Computed values

lithium indium aluminum selenide (Li2InAlSe4) (space group I-4) was studied in MACE-MPA-0 (machine-learned potential), where its elastic tensor component C44 equals 25.84 GPa, its isotropic Poisson ratio (VRH) equals 0.274, its longitudinal sound velocity vl (polycrystalline) equals 3.792 km s⁻¹, its shear sound speed (polycrystalline) equals 2.116 km s⁻¹ and its Debye temperature from elastic wave velocities equals 238.9 K. Al7P2As5 (space group R3m) was studied in PET-OMAD-S (machine-learned potential), where its elastic tensor component C44 equals 32.76 GPa, its isotropic Poisson ratio (VRH) equals 0.276, its Vickers hardness (empirical model) equals 5.678 GPa, its longitudinal sound velocity vl (polycrystalline) equals 6.029 km s⁻¹, its shear sound speed (polycrystalline) equals 3.352 km s⁻¹ and its Debye temperature from elastic wave velocities equals 395.6 K. Within PET-OMat-S (machine-learned potential), TiSi5C6 (space group P3m1) is found to have an elastic tensor component C44 of 68.92 GPa and an isotropic Poisson ratio (VRH) of 0.245. the Nb-Pt-Pd compound Nb2PtPd (space group P4/mmm) was studied in PET-OMat-S (machine-learned potential), where its elastic tensor component C44 equals 124.6 GPa and its isotropic Poisson ratio (VRH) equals 0.293.